Simulation summary

hybrid DFT (HSE06) predicts that In4Al2AsSb5 (P3m1, No. 156) (under biaxial strain of +1% in the (0001) plane) has a computed smallest direct gap of 0.280 eV, an energy relative to the unstrained cell of 2.121 meV/atom and a mean in-plane stress, positive in tension of 1.061 GPa.
r2SCAN0 predicts that MgHfF6 (Fm-3m, No. 225) has a computed smallest direct gap of 10.97 eV.